First-principles data

glassy InGaZnO₄, In atom (bonded to 5 O; to 6 O without the defect; 2.33 Å from the defect) at an O vacancy (charge +2; the missing O was bonded to 1 In, 2 Ga and 1 Zn; nearest metals In at 2.3 Å, Zn at 2.3 Å, Ga at 2.4 Å, Ga at 2.7 Å and Ga at 2.9 Å) / HSE06 on r2SCAN geometries (remark: such values missed their lab check, which had only other elements; a learned potential made the glass; includes a lasting rearrangement of the glass) / C_Q (e²qQ/h) of ¹¹⁵In 249 MHz